According to r²SCAN on HSE06 geometries, Fe on Ti's site in anatase TiO2 [I41/amd] (charge -1, spin 5/2, about D2d symmetry, nucleus: Ti with 6 O at 1.90 to 2.00 Å, 3.03 Å from the atom with the most spin, mean of 4 alike) (remark: not checked against measurements) has a quadrupole coupling eQVzz/h of ⁴⁷Ti of -4.20 MHz.